We ran r2SCAN+rVV10 on a 6-atom Sb cluster on β-Si3N4(10-10) with 4.5 NH2 and 4.5 NH per nm² (lowest flat-lying form) (remark: the flat form isn't level) and found that its shortest Sb-Sb bond length in the cluster is 2.65 angstrom, its d_min to surface H is 3.05 angstrom, its cluster net charge from Bader analysis is 0.07 e, its net Hirshfeld spin moment of the cluster is 0.0 μ_B and its cluster/support interaction energy with the isolated cluster kept at its adsorbed geometry (positive for attraction) is 0.84 eV.
We ran r2SCAN+rVV10 on a 2-atom Sb cluster on the bare GaAs(110) surface (most stable three-dimensional or standing geometry) and found that its shortest Sb-Sb bond length in the cluster is 2.50 angstrom, its d_min to surface Ga is 2.82 angstrom, its cluster net charge from Bader analysis is 0.02 e, its net Hirshfeld spin moment of the cluster is 0.0 μ_B and its cluster/support interaction energy with the isolated cluster kept at its adsorbed geometry (positive for attraction) is 0.79 eV.
When 4-atom Sb nucleus on a Rh(111) substrate (most stable three-dimensional or standing geometry) is calculated with DFT-PBEsol, the shortest Sb-Sb bond length in the cluster is 2.76 angstrom, the d_min to surface Rh is 2.54 angstrom, the cluster net charge from Bader analysis is 1.13 e, the net Hirshfeld spin moment of the cluster is 0.0 μ_B and the cluster/support interaction energy with the isolated cluster kept at its adsorbed geometry (positive for attraction) is 10.24 eV.